Compound; Symmetry; Theory; Remark; Highest phonon wavenumber at q = 0 (without LO–TO splitting) [cm-1]
LaAg2Ga2; I4/mmm, No. 139; rev-vdW-DF2; without LO-TO splitting; 237